Calculated properties

LiSc2NbO6 in R3, +3% biaxial strain in the (0001) plane by HSE06 => strain along the (0001) plane normal -1.655 %
TeSe2 in C2/m, +1% uniaxial strain along [001] by optB86b-vdW (remark: doubtful: it relaxed to a cell whose proportions differ from the given one's by over 8%; without LO-TO splitting) => maximum zone-center phonon frequency (no LO-TO splitting) 168 1/cm
As2Cd3HgP2Sb4 in Cm, No. 8 by rSCAN (remark: doubtful: it includes the strain energy of another functional's geometry) => mixing energy relative to Cd3HgSb4As4 and Cd3HgSb4P4 in the R3m structure 3.944 meV/atom
Sb2Si2TaV in P4mm, No. 99 by WC => calculated band gap 0.00 eV
Ge4PdPt3 in Pm, No. 6 by PET-MAD-S 1.6 (machine-learned potential) => formation energy -0.46 eV/atom
Ni2ScTi in P4/mmm, No. 123 by GGA-PBEsol => lowest Γ-point phonon frequency excluding acoustic modes (imaginary reported as negative) 130.0 1/cm
AgGaY2 in Fm-3m, No. 225 by PET-OMAD-S (machine-learned potential) => V/N 22.6 Å3/atom
ZnO (zinc oxide) in R3m, No. 160 by HSE06 => calculated min. direct gap 2.504 eV [experiment: ZnO (P63mc): band gap 3.2 eV (bulk)]
CoSi (cobalt monosilicide) in Pnma, No. 62, -2.4% biaxial strain in the (001) plane by optB88-vdW => V/N 11.4 Å3/atom
TaTiW2 in F-43m, No. 216 by r²SCAN => near-Fermi-level density of states (DOS, window half-width ≈ 0.2 eV) 1.074 states/eV per atom, mean magnitude of the group velocity on the Fermi surface 5.407 10⁵ m/s, intraband plasma frequency ωp (isotropic average) 7.610 eV, mean ρ0 × λ over crystal directions 5.184 10⁻¹⁶ Ω m²
BaLaCu2Ge2 in P-3m1 by LDA => V/N 22.5 Å3/atom
Ca3Nb2O8 in C2/m, No. 12 by r²SCAN => V/N 15.0 Å3/atom
MoS4Zr in Pm, No. 6 by HSE06+D3(BJ) => formation energy -1.22 eV/atom
CaGa4P4S in R3m, No. 160 by PET-MAD-S 1.6 (machine-learned potential) (remark: without LO-TO splitting) => maximum zone-center phonon frequency (no LO-TO splitting) 393 1/cm
Si7Sn3 in I-4m2, No. 119 by LDA => near-Fermi-level density of states (DOS, window half-width ≈ 0.2 eV) 0.145 states/eV per atom
Al4AsP3 in R3m, No. 160, at 2 GPa by GFN1-xTB (tight binding) => V/N 20.9 Å3/atom